Q: What does HSE give for the (11-20) surface of ThCu2P2 (P-3m1) (5.9 Å film)?
A: The EA is 3.48 eV.

Task: estimate the MVS result for the (100) surface of CsNaTe (P4/nmm) (5.2 Å film).
Answer: EA 0.39 eV

Q: What does WC give for a neutral Al-on-Na antisite in a sheet of NaAlP2Se6 (40-atom cell)?
A: The EA is 4.07 eV.

Q: What does LDA give for the (010) surface of Mg2CdZnSe4 (Cm) (4.2 Å film)?
A: The EA is 3.57 eV.